Formula & Case & Method & Remark & Isotropic ¹⁷O hyperfine coupling [MHz] & Principal ¹⁷O hyperfine value (smallest in size) [MHz] & Principal ¹⁷O hyperfine value (middle in size) [MHz] & Principal ¹⁷O hyperfine value (largest in size) [MHz] \\
\hline
InGaZnO4 in a low-density amorphous state at 4.75 g/cm³ & O atom (neighbours Ga at 1.96 Å (which has 5 O), In at 2.07 Å (5 O), In at 2.12 Å (4 O); H at 2.26 Å; 2.26 Å from the defect) at interstitial H (charge 0; as H on metal; nearest metals Zn at 1.8 Å, Zn at 1.8 Å, In at 2.7 Å, Ga at 2.9 Å and In at 3.1 Å) & LAK on r²SCAN geometries & a learned potential made the glass; the structure isn't a minimum in HSE06; this form is never the stable one in HSE06 & -37.1 & -18.0 & -18.3 & -75.1 \\